We ran r2SCAN+rVV10 on C12H7Br3O (P-1) and found that its conduction-band effective mass at 19° from [1−10] is 1.1 m0, its electron mass 9° off the ab-plane normal is 2.6 m0 and its conduction-band effective mass at 11° from [110] is 36 m0.
We ran r2SCAN+U+rVV10 shifted to the HSE06 gap on HgMnCl4 (R-3m, #166) and found that its ordinary-ray index of refraction at a wavelength of 589 nm is 1.99 and its real part of the refractive index for E ∥ c at 589 nm is 1.95.
When LaPd2Si2 (P4/nmm, #129) is calculated with DFT-r2SCAN, the intraband plasma frequency is 4.53 eV, the Fermi-surface rms average of v_F is 5.21 ×10⁵ m/s, the figure of merit ρ_0λ is 13.3 ×10⁻¹⁶ Ω m², the smallest intraband plasma frequency is 2.85 eV, the plasma frequency along the direction where it is highest is 5.17 eV and the electrical resistivity times electron mean free path (ρ·λ) for transport along the best axis is 10.5 ×10⁻¹⁶ Ω m².
We ran DFT-r2SCAN on Nb2Fe5SiB2 (P4/mbm, #127) and found that its magnetic moment is 0.00 μB per atom.